DFT results

[rev-vdW-DF2] reaction NbH2(Cp)* → NbH(Cp)* + H* on Si-terminated NbSi2(10-12): Nb-H distance in the transition state (breaking bond) = 2.45 Å, magnitude of the transition state's imaginary frequency (rigid slab) = 289 cm-1, net Bader charge on the adsorbate in the transition state = 0.04 e, zero-point correction to the forward barrier = -0.04 eV